Computed values

- K2PbSnI6 [P4/mmm, #123]: PET-OMat-S (machine-learned potential) enthalpy of formation -1.0 eV per atom
- ordered Hf0.5Ti0.5F4 [P2, #3]: LDA (remark: doubtful: it includes the strain energy of another functional's geometry) enthalpy of formation -3.6 eV per atom